Calculations on a free-standing (-111) film of 6 cation layers cut from monoclinic (P21/c) HfO2 (bare, doped with 2 Al for Hf and 1 O vacancy per 44 Å² cell, dopants in the outermost cation layer) with r2SCAN+rVV10 (remark: not checked against measurements) yield a mean effective coordination number of Al of 4.0, a mean bond length of Al of 1.801 Å, a mean Bader charge of Al of 2.48 e, a shortest distance from Al to Al of 3.36 Å, a shortest distance from Al to O vacancy of 2.15 Å and a mean change in the bond vectors far from the dopants of 0.01 Å.

Calculations on a free-standing (101) film of 6 cation layers cut from tetragonal (P42/nmc) ZrO2 (indexed on a 3.6 × 3.6 × 5.2 Å cell, bare, doped with 1 Al for Zr and 1 interstitial H per 45 Å² cell, dopants in the outermost cation layer) with r2SCAN+rVV10 (remark: not checked against measurements) yield a mean effective coordination number of Al of 4.7, a mean bond length of Al of 1.861 Å, a mean Bader charge of Al of 2.50 e, a shortest distance from Al to H of 4.26 Å and a mean change in the bond vectors far from the dopants of 0.03 Å.